Formula  Space group  Method  DOS at E_F [per eV per atom]
trigonal Mg₃Au₂Zn₂P₄ (magnesium gold zinc phosphide)  No. 164  r²SCAN  0.11
Gd3Mg3PtGe2  P-62m  r²SCAN  0.42
tetragonal PaPu₄O₁₀ (protactinium plutonium oxide)  No. 87  r²SCAN+U  0.46
hexagonal Sc₆FeAs₂ (scandium iron arsenide)  No. 189  r²SCAN  0.77
orthorhombic Ca-Mg-Ag compound Ca₂MgAg  No. 38  r²SCAN  0.70
rhombohedral Sr-Pt-In compound Sr₃Pt₇In₂  No. 166  r²SCAN  0.47
orthorhombic Ta-Nb-Rh compound TaNb₁₂Rh₃  No. 47  r²SCAN  0.86
hexagonal Ti₃Nb₂Ge₃ (titanium niobium germanide)  No. 193  r²SCAN  0.65